First-principles data

compound	symmetry	theory	real permittivity ε′ at 633 nm	imaginary part of the relative permittivity at 633 nm
Mg5Pt2Ga5	C2/m	r2SCAN	-14	22
SrPt3P	P4mm	r2SCAN	-3.4	18
hexagonal IrZn2Si	P63/mmc	r2SCAN	7.0	11
TiV4Mo5	P4/mmm	r2SCAN	-1.2	28